crystal	symmetry	method	remark	formation enthalpy [eV per atom]	experiment
YHfNbAl	Pmm2	PET-OMat-S (machine-learned potential)	-	0.01	-
W₃Pt	P2/m	revPBE	doubtful: it includes the strain energy of another functional's geometry	0.11	-
lithium metasilicate	Cmc2₁	DFT-PBEsol	-	-2.62	formation enthalpy -1649.5 kJ/mol, or -2.8493 eV/atom (single crystal, 298.15 K)
Ba₃HfSn₂O₉	P4/mmm	DFT-r2SCAN	-	-2.87	-
rutile GeO2	P42/mnm	DFT-PBE	doubtful	-1.59	formation enthalpy -580.2 kJ/mol (crII, 298.15 K)
GeBiSbSe₄	I-4m2	DFT (LDA)	-	-0.19	-
Mn₂AlP₂	Cmmm	DFT-PBE	-	-0.03	-
ZrSiO4	P2	LAK	doubtful: it includes the strain energy of another functional's geometry	-3.27	ZrSiO4 (phase not stated): formation enthalpy -484 kcal/mol (298 K)
In₂GaAlAs₄	Pmm2	PET-OMAD-S (machine-learned potential)	-	-0.27	-
In₃Al₂P₅	R3m	DFT (LDA)	doubtful: it includes the strain energy of another functional's geometry	-0.33	-
bismuth selenochloride	Pnma	DFT (LDA)	-	-0.85	-
Ti₄NbC₂N₃	R3m	DFT (LDA)	-	-1.77	-